Relaxed structures from a DFT study of interstitial Na at the perfect screw dislocation in ZnTe (F-43m)

They can include metastable forms and reference structures, such as a clean host or a free molecule. Learned potentials proposed many of the starting structures, and made any amorphous part.

The defect in the dipole's cell (NaTe288Zn288, charge +3), relaxed in r2SCAN:
577
Lattice="22.9788 -21.1906 2.1604 22.2197 21.1906 -2.162 0 0 17.2967" pbc="T T T"
Zn 32.432 11.095 -0.959
Te 14.886 10.082 -0.898
Zn 29.887 7.623 -0.753
Te 29.918 10.249 -0.77
Te 17.377 13.626 -0.771
Zn 17.384 10.961 -0.738
Zn 27.397 14.606 -0.661
Te 19.926 6.56 -0.584
Te 27.419 6.688 -0.583
Te 22.411 10.129 -0.623
Zn 24.897 11.048 -0.634
Te 24.904 13.695 -0.593
Zn 19.881 14.497 -0.62
Zn 22.405 7.482 -0.546
Te 19.848 17.152 -0.493
Zn 19.944 3.913 -0.393
Zn 22.34 18.067 -0.416
Te 22.232 20.712 -0.112
Zn 25.072 0.468 0.02
Te 30.044 -0.413 0.053
Zn 17.657 0.365 0.051
Te 15.215 -0.562 0.153
Zn 22.723 -3.12 0.334
Te 6.104 3.157 0.345
Te 27.777 -3.941 0.435
Zn 30.276 -3.087 0.527
Zn 15.244 -3.174 0.567
Zn 38.695 3.873 0.627
Zn 8.557 4.098 0.64
Te 38.047 -0.573 0.741
Te 32.83 -7.491 0.843
Te 8.59 6.723 0.762
Zn 12.752 -6.655 0.988
Te 12.752 -4.029 0.985
Te 11.113 10.143 1.011
Zn 35.346 -6.698 1.118
Te 35.375 -4.031 1.083
Te 36.124 3.109 1.084
Zn 11.125 7.484 1.12
Zn 33.691 7.574 1.138
Zn 37.88 -3.165 1.239
Zn 35.731 0.502 1.16
Te 33.7 10.202 1.169
Zn 13.628 10.965 1.231
Te 10.223 -7.458 1.282
Te 13.681 2.94 1.403
Te 16.155 6.525 1.427
Te 31.172 6.755 1.384
Te 18.648 10.085 1.435
Zn 28.654 11.114 1.412
Zn 16.102 14.497 1.363
Zn 31.087 4.148 1.456
Zn 18.646 7.427 1.544
Te 26.167 10.194 1.52
Zn 21.14 10.988 1.526
Te 21.14 13.642 1.54
Te 28.671 13.754 1.474
Zn 7.673 -3.074 1.553
Zn 16.165 3.858 1.621
Te 23.677 6.622 1.627
Zn 26.149 7.554 1.578
Zn 23.633 14.551 1.575
Te 5.159 -3.935 1.662
Te 23.605 17.202 1.721
Zn 40.295 0.407 1.847
Te 21.229 3.04 1.803
Te 28.679 3.162 1.752
Zn 23.687 3.982 1.806
Te 7.426 -0.409 1.972
Zn 2.48 0.47 2.071
Te 18.916 -0.524 2.237
Te 26.363 -0.431 2.209
Zn 13.82 0.308 2.209
Zn 21.364 0.409 2.171
Zn 28.785 0.554 2.179
Zn 9.691 0.694 2.449
Te 21.6 -18.152 2.479
Zn 24.084 -17.204 2.455
Te 24.005 -3.991 2.518
Zn 18.981 -3.162 2.536
Zn 4.832 4.037 2.518
Te 24.054 -14.566 2.641
Zn 26.482 -3.076 2.556
Zn 19.022 -13.763 2.731
Zn 26.545 -13.646 2.698
Zn 21.524 -10.201 2.73
Te 21.531 -7.554 2.697
Zn 24.018 -6.641 2.678
Te 16.507 -4.07 2.72
Te 40.023 2.958 2.665
Te 19.028 -11.117 2.815
Te 26.552 -10.999 2.753
Te 29.069 -7.442 2.802
Zn 16.517 -6.704 2.837
Te 31.628 -3.895 2.772
Te 9.862 3.255 2.831
Te 16.509 -14.668 2.893
Zn 29.048 -10.099 2.88
Zn 31.58 -6.583 2.962
Zn 14.009 -10.188 3.068
Te 14.013 -7.555 3.115
Zn 34.159 -3.151 3.236
Zn 11.513 -3.08 3.178
Te 36.591 -7.561 3.321
Zn 34.946 4.074 3.294
Te 12.387 6.576 3.336
Te 34.96 6.686 3.27
Te 34.575 -0.467 3.416
Te 14.886 10.081 3.423
Zn 32.433 11.093 3.368
Zn 8.963 -6.556 3.486
Te 11.649 -0.49 3.452
Zn 12.437 3.919 3.455
Zn 14.902 7.421 3.55
Te 17.382 13.621 3.53
Te 39.046 -3.986 3.563
Te 8.98 -3.904 3.644
Te 32.411 3.295 3.595
Zn 29.891 7.617 3.564
Te 29.92 10.244 3.551
Zn 17.385 10.956 3.568
Na 38.076 -0.823 3.714
Te 19.924 6.56 3.724
Te 27.42 6.686 3.738
Te 22.409 10.13 3.689
Zn 24.895 11.049 3.684
Te 24.903 13.696 3.721
Zn 19.88 14.508 3.695
Zn 27.396 14.606 3.657
Zn 41.567 -3.157 3.829
Zn 32.332 0.748 3.841
Te 17.472 2.988 3.845
Zn 22.403 7.483 3.772
Te 19.853 17.166 3.818
Zn 3.876 -3.073 3.855
Zn 19.942 3.913 3.923
Zn 27.401 4.056 3.897
Zn 22.346 18.075 3.899
Te 24.96 3.099 3.989
Te 41.424 -0.502 4.109
Te 3.727 -0.43 4.19
Zn 43.942 0.434 4.22
Zn 6.168 0.542 4.182
Te 22.213 20.718 4.188
Zn 25.075 0.468 4.324
Te 22.631 -0.48 4.358
Te 30.109 -0.406 4.385
Zn 17.655 0.364 4.372
Te 15.214 -0.564 4.476
Te 25.338 -18.09 4.593
Zn 20.309 -17.273 4.683
Te 20.25 -4.039 4.709
Zn 22.723 -3.12 4.653
Te 6.095 3.153 4.665
Zn 22.787 -13.707 4.816
Te 27.785 -3.936 4.758
Te 20.288 -14.633 4.866
Te 27.803 -14.515 4.861
Te 22.79 -11.062 4.887
Zn 25.283 -10.147 4.906
Te 25.293 -7.496 4.855
Zn 20.268 -6.681 4.856
Zn 27.784 -6.597 4.935
Zn 15.244 -3.176 4.891
Zn 30.284 -3.084 4.854
Zn 17.78 -10.222 4.996
Te 17.779 -7.584 4.986
Zn 38.742 3.878 4.95
Zn 8.55 4.093 4.962
Zn 15.272 -13.725 5.105
Zn 30.293 -13.617 5.059
Te 30.305 -10.974 5.067
Te 8.585 6.717 5.085
Te 15.273 -11.091 5.195
Te 32.825 -7.496 5.176
Zn 32.823 -10.163 5.293
Zn 12.752 -6.656 5.313
Te 12.752 -4.03 5.309
Te 11.109 10.131 5.336
Te 36.167 3.088 5.412
Zn 11.12 7.473 5.444
Zn 35.339 -6.711 5.47
Te 35.37 -4.045 5.458
Zn 33.692 7.571 5.469
Te 33.701 10.2 5.498
Te 10.223 -7.46 5.607
Zn 13.626 10.943 5.56
Zn 35.763 0.5 5.695
Te 13.68 2.935 5.725
Te 16.155 6.517 5.748
Te 31.17 6.757 5.704
Te 18.654 10.064 5.739
Zn 28.65 11.115 5.73
Zn 16.154 14.384 5.725
Zn 31.086 4.151 5.779
Te 26.163 10.195 5.839
Zn 21.141 10.98 5.841
Te 21.148 13.634 5.847
Te 28.668 13.755 5.794
Zn 37.877 -3.235 5.86
Zn 7.674 -3.075 5.871
Zn 16.164 3.852 5.943
Te 23.673 6.622 5.945
Zn 18.649 7.41 5.858
Zn 26.145 7.554 5.897
Zn 23.639 14.55 5.891
Te 5.159 -3.935 5.974
Te 23.621 17.202 6.029
Te 21.226 3.041 6.121
Te 28.676 3.163 6.072
Zn 23.684 3.981 6.123
Te 7.428 -0.411 6.28
Zn 40.256 0.375 6.398
Zn 2.466 0.471 6.378
Te 26.347 -0.434 6.516
Zn 13.819 0.304 6.534
Zn 21.364 0.409 6.486
Zn 28.764 0.553 6.476
Te 18.916 -0.525 6.558
Te 37.881 -0.704 6.679
Te 21.583 -18.141 6.806
Zn 24.076 -17.21 6.78
Te 24 -3.992 6.84
Zn 9.693 0.689 6.76
Zn 4.83 4.034 6.841
Zn 18.981 -3.164 6.858
Zn 26.475 -3.078 6.873
Te 24.049 -14.57 6.965
Zn 26.541 -13.651 7.022
Te 21.529 -7.553 7.021
Zn 24.016 -6.641 7
Te 16.507 -4.072 7.043
Te 40.053 2.973 7.006
Zn 19.029 -13.76 7.059
Te 19.03 -11.115 7.14
Te 26.548 -11.004 7.077
Zn 21.525 -10.2 7.054
Te 29.06 -7.449 7.128
Te 31.6 -3.908 7.106
Te 16.516 -14.666 7.222
Zn 29.044 -10.106 7.205
Zn 16.516 -6.705 7.161
Te 9.86 3.25 7.151
Zn 31.568 -6.594 7.293
Zn 14.009 -10.191 7.394
Te 14.012 -7.558 7.44
Zn 11.512 -3.081 7.502
Zn 34.116 -3.141 7.575
Zn 34.957 4.043 7.624
Te 34.96 6.663 7.594
Te 36.609 -7.589 7.654
Te 12.383 6.564 7.66
Te 14.888 10.054 7.749
Zn 32.428 11.097 7.691
Zn 8.961 -6.555 7.809
Te 11.647 -0.491 7.776
Te 34.367 -0.457 7.798
Zn 12.435 3.91 7.779
Te 32.394 3.316 7.928
Zn 14.9 7.4 7.875
Zn 29.883 7.623 7.881
Te 29.914 10.25 7.873
Zn 17.408 10.87 7.902
Te 17.434 13.512 7.869
Te 39.166 -4.162 7.978
Te 8.978 -3.904 7.965
Te 19.923 6.556 8.048
Te 22.408 10.127 8.01
Zn 24.894 11.048 8.006
Te 24.903 13.696 8.042
Zn 19.91 14.462 8.023
Zn 27.397 14.608 7.98
Te 27.414 6.688 8.059
Zn 22.401 7.479 8.094
Te 19.922 17.117 8.146
Zn 41.627 -3.187 8.184
Zn 3.889 -3.072 8.171
Zn 32.17 0.782 8.202
Te 17.472 2.985 8.169
Zn 19.943 3.91 8.246
Zn 27.393 4.057 8.217
Zn 22.396 18.064 8.226
Te 24.952 3.099 8.31
Te 41.546 -0.535 8.505
Te 3.741 -0.427 8.49
Zn 6.18 0.542 8.492
Te 22.305 20.708 8.509
Zn 44.008 0.424 8.571
Zn 25.065 0.468 8.638
Te 22.623 -0.48 8.678
Te 29.992 -0.419 8.72
Zn 17.656 0.361 8.695
Te 15.214 -0.565 8.799
Te 25.335 -18.091 8.916
Zn 20.324 -17.263 9.022
Te 20.247 -4.04 9.033
Zn 22.719 -3.121 8.976
Te 6.097 3.152 8.987
Zn 22.791 -13.705 9.143
Te 27.758 -3.946 9.083
Te 20.294 -14.626 9.196
Te 27.802 -14.518 9.185
Te 22.788 -11.061 9.212
Zn 25.28 -10.15 9.231
Te 25.283 -7.5 9.179
Zn 20.265 -6.683 9.181
Zn 15.243 -3.177 9.215
Zn 30.25 -3.091 9.177
Zn 17.778 -10.225 9.321
Te 17.777 -7.587 9.311
Zn 27.772 -6.606 9.259
Zn 38.77 3.861 9.259
Zn 8.552 4.09 9.284
Zn 15.272 -13.734 9.435
Zn 30.292 -13.621 9.383
Te 30.304 -10.977 9.391
Te 8.584 6.713 9.409
Te 15.271 -11.098 9.521
Te 32.828 -7.502 9.498
Zn 32.823 -10.169 9.616
Zn 12.75 -6.656 9.637
Te 12.75 -4.03 9.633
Te 36.186 3.055 9.738
Te 11.106 10.122 9.659
Zn 35.347 -6.72 9.784
Te 35.379 -4.048 9.768
Zn 11.119 7.466 9.768
Zn 33.687 7.573 9.781
Te 33.699 10.202 9.817
Te 10.22 -7.456 9.931
Zn 13.625 10.924 9.88
Zn 35.671 0.486 9.965
Te 31.158 6.778 10.028
Zn 16.171 14.282 10.022
Zn 37.917 -3.364 10.14
Te 13.68 2.932 10.051
Zn 31.064 4.178 10.1
Te 16.156 6.51 10.077
Te 18.664 10.038 10.09
Zn 28.647 11.117 10.055
Te 28.665 13.758 10.12
Zn 7.677 -3.073 10.194
Zn 18.655 7.39 10.195
Zn 26.143 7.555 10.221
Te 26.159 10.197 10.165
Zn 21.149 10.963 10.173
Te 21.164 13.615 10.186
Zn 23.65 14.541 10.222
Te 5.163 -3.933 10.297
Zn 16.166 3.847 10.27
Te 23.671 6.623 10.271
Te 21.224 3.042 10.449
Te 28.66 3.17 10.397
Zn 23.682 3.981 10.449
Te 23.642 17.192 10.367
Te 7.435 -0.407 10.599
Zn 40.437 0.411 10.724
Zn 2.534 0.477 10.699
Te 26.303 -0.438 10.849
Zn 21.364 0.41 10.812
Zn 28.704 0.561 10.815
Te 37.988 -0.719 10.878
Te 18.916 -0.525 10.883
Zn 13.822 0.303 10.859
Te 21.604 -18.145 11.137
Zn 24.087 -17.207 11.11
Zn 9.701 0.691 11.079
Te 23.989 -3.995 11.166
Zn 18.98 -3.163 11.183
Zn 26.463 -3.081 11.202
Zn 4.842 4.039 11.168
Te 24.054 -14.568 11.292
Zn 26.544 -13.651 11.347
Te 21.524 -7.556 11.346
Zn 24.01 -6.644 11.326
Te 40.062 2.972 11.341
Zn 19.025 -13.762 11.387
Te 26.546 -11.006 11.401
Zn 21.522 -10.202 11.38
Te 16.506 -4.072 11.368
Te 31.574 -3.927 11.417
Te 19.027 -11.117 11.467
Zn 29.041 -10.112 11.529
Te 29.051 -7.457 11.45
Zn 16.516 -6.705 11.485
Te 9.863 3.252 11.475
Te 16.515 -14.679 11.552
Zn 31.558 -6.61 11.61
Zn 14.008 -10.191 11.717
Te 14.011 -7.557 11.763
Zn 11.511 -3.081 11.827
Zn 34.086 -3.183 11.874
Zn 34.954 4.055 11.925
Te 34.954 6.671 11.906
Te 36.608 -7.611 11.97
Te 34.234 -0.477 11.992
Te 12.385 6.566 11.985
Zn 32.428 11.099 12.012
Zn 8.957 -6.551 12.134
Te 11.65 -0.491 12.101
Zn 12.438 3.912 12.103
Te 14.888 10.057 12.076
Te 39.228 -4.275 12.224
Te 32.381 3.345 12.239
Zn 14.901 7.403 12.201
Zn 29.879 7.63 12.212
Te 29.913 10.255 12.199
Zn 17.406 10.875 12.24
Te 17.432 13.517 12.211
Te 8.975 -3.9 12.293
Te 22.41 10.125 12.348
Zn 24.896 11.047 12.337
Zn 27.396 14.607 12.311
Zn 32.087 0.824 12.437
Te 19.925 6.556 12.389
Te 27.412 6.692 12.386
Zn 22.405 7.478 12.426
Te 24.903 13.694 12.379
Zn 19.912 14.454 12.35
Zn 41.667 -3.237 12.48
Zn 3.905 -3.072 12.501
Te 17.474 2.986 12.497
Zn 27.388 4.062 12.546
Te 19.924 17.107 12.476
Te 24.949 3.1 12.638
Zn 19.945 3.91 12.579
Zn 22.398 18.058 12.551
Te 41.686 -0.578 12.786
Te 3.771 -0.427 12.825
Zn 6.204 0.546 12.822
Te 22.335 20.703 12.843
Zn 44.118 0.433 12.876
Te 22.616 -0.481 13.011
Te 29.964 -0.423 13.037
Zn 17.659 0.363 13.023
Zn 25.055 0.47 12.982
Te 15.216 -0.563 13.125
Te 25.351 -18.088 13.244
Zn 20.341 -17.263 13.347
Zn 22.717 -3.121 13.305
Te 6.107 3.156 13.314
Te 20.245 -4.041 13.359
Te 27.757 -3.946 13.408
Te 20.295 -14.627 13.522
Te 27.805 -14.515 13.51
Zn 22.792 -13.704 13.467
Te 22.788 -11.061 13.537
Te 25.283 -7.5 13.504
Zn 20.264 -6.683 13.507
Zn 15.244 -3.176 13.539
Zn 30.254 -3.096 13.503
Zn 17.776 -10.225 13.647
Zn 25.28 -10.15 13.556
Te 17.776 -7.587 13.636
Zn 27.772 -6.605 13.584
Zn 38.726 3.864 13.587
Zn 8.56 4.096 13.61
Zn 30.295 -13.621 13.708
Te 30.302 -10.979 13.715
Te 8.59 6.72 13.734
Zn 15.268 -13.732 13.755
Te 15.27 -11.097 13.844
Te 32.819 -7.512 13.816
Te 37.935 -0.696 13.765
Zn 32.821 -10.175 13.939
Zn 12.75 -6.655 13.96
Te 12.751 -4.029 13.957
Te 11.112 10.134 13.983
Zn 35.337 -6.739 14.096
Te 35.348 -4.074 14.057
Zn 35.569 0.493 14.081
Te 36.137 3.07 14.054
Zn 11.124 7.477 14.092
Zn 33.686 7.576 14.103
Te 33.698 10.204 14.138
Zn 37.882 -3.361 14.246
Zn 13.629 10.949 14.202
Te 10.22 -7.455 14.254
Zn 16.146 14.422 14.307
Te 13.681 2.937 14.376
Zn 31.063 4.178 14.43
Te 16.156 6.518 14.404
Te 31.159 6.778 14.354
Te 18.656 10.063 14.434
Zn 28.651 11.116 14.385
Te 28.669 13.756 14.448
Zn 7.674 -3.071 14.527
Zn 18.651 7.41 14.529
Te 26.164 10.195 14.494
Zn 21.146 10.973 14.506
Te 21.15 13.625 14.528
Te 5.161 -3.933 14.635
Zn 16.167 3.853 14.596
Te 23.675 6.622 14.602
Zn 26.147 7.555 14.552
Zn 23.64 14.545 14.555
Te 28.662 3.168 14.722
Te 23.619 17.196 14.71
Te 21.227 3.042 14.779
Zn 23.686 3.981 14.781
Te 7.429 -0.406 14.942
Zn 40.396 0.395 14.889
Zn 2.557 0.479 15.03
Zn 21.365 0.41 15.147
Te 18.917 -0.524 15.212
Te 26.318 -0.436 15.183
Zn 13.822 0.307 15.183
Zn 28.723 0.56 15.157
Zn 24.097 -17.203 15.436
Zn 9.695 0.694 15.42
Te 21.615 -18.151 15.462
Te 23.995 -3.995 15.492
Zn 18.98 -3.162 15.51
Zn 26.47 -3.08 15.531
Zn 4.847 4.044 15.492
Te 24.057 -14.566 15.616
Te 40.008 2.925 15.646
Zn 19.021 -13.766 15.71
Zn 26.547 -13.647 15.672
Te 26.549 -11.001 15.726
Zn 21.521 -10.204 15.705
Te 21.526 -7.556 15.671
Zn 24.012 -6.644 15.652
Te 16.506 -4.07 15.693
Te 31.6 -3.911 15.736
Te 19.026 -11.121 15.791
Te 29.059 -7.449 15.774
Zn 16.516 -6.704 15.81
Te 9.865 3.256 15.803
Te 16.506 -14.679 15.873
Zn 29.045 -10.105 15.853
Zn 31.568 -6.596 15.932
Zn 14.007 -10.188 16.039
Te 14.011 -7.555 16.086
Zn 34.121 -3.151 16.188
Zn 11.513 -3.08 16.151
Zn 34.931 4.071 16.245
Te 34.951 6.684 16.23
Te 36.608 -7.583 16.287
Te 34.417 -0.465 16.29
Te 12.389 6.576 16.31
Te 11.652 -0.49 16.425
Zn 12.439 3.919 16.428
Zn 8.961 -6.552 16.459
Te 39.146 -4.118 16.451
Zn 14.903 7.422 16.524
Te 8.978 -3.901 16.62
Te 32.386 3.312 16.553
Zn 32.212 0.766 16.708
Zn 41.627 -3.199 16.771
Zn 3.886 -3.072 16.835
Te 17.473 2.989 16.822
Zn 27.398 4.058 16.875
Te 41.627 -0.546 17.027
Te 24.958 3.099 16.966
Te 3.747 -0.428 17.176
Zn 44.071 0.426 17.168
Zn 6.183 0.544 17.162
Te 22.629 -0.48 17.339
Te 25.358 -18.087 17.569
Zn 20.301 -17.296 17.662
Te 20.249 -4.039 17.683
Te 20.283 -14.65 17.841
Te 27.81 -14.51 17.835
Zn 22.781 -13.714 17.789
Te 25.289 -7.499 17.828
Zn 20.267 -6.682 17.831
Te 22.786 -11.068 17.86
Zn 25.279 -10.151 17.88
Zn 27.78 -6.601 17.909
Zn 30.3 -13.613 18.032
Te 30.309 -10.969 18.039
Zn 17.777 -10.222 17.969
Te 17.778 -7.584 17.96
Zn 15.264 -13.725 18.078
Te 15.27 -11.091 18.167
Zn 32.827 -10.158 18.263
